First-principles data

In2AlGaSe4 (space group I-42m); WC; min. optical phonon freq. at Γ (imag. as negative): 28.29 cm-1
Sc6Sn2C (space group Fm-3m, No. 225); LDA; average DOS within approximately ±0.2 eV of the Fermi level: 0.964 states/eV per atom
β-ZrSi (space group Cmcm, No. 63), ε_biax = +3% in the (010) plane, all other strains zero; PBEsol (remark: without LO-TO splitting); ω_max(Γ): 353 cm-1
rhombohedral Ni3Se2 (space group R32); PBEsol; average DOS within approximately ±0.2 eV of the Fermi level: 0.407 states/eV per atom; orientationally averaged unscreened plasma frequency: 3.262 eV; intraband plasma frequency ω_p (E ∥ ab): 3.249 eV; Drude plasma energy ħω_p along the c axis: 3.288 eV; direction-averaged ρλ: 18.62 10⁻¹⁶ Ω m²; ρ_0λ within the basal plane: 18.58 10⁻¹⁶ Ω m²